Simulation summary

Formula & Space group & Method & Static k value \\
\hline
CsNa2BiBr6 & R3 & DFT-r2SCAN & 8.3 \\